Formula, Symmetry, Case, Method, Result
Rh2CdPb3, Fmm2, -, DFT (PBE), a-axis lattice constant 5.864 Å; length of lattice vector b 9.588 Å; c lattice constant 9.390 Å; crystal density 11.82 g/cc; average nearest-neighbour interatomic distance 2.875 Å; closest atom–atom distance 2.860 Å
GeSiO4, C2221, "(110) surface, 5.0 Å film", PBE0@PBE, theoretical energy gap 7.14 eV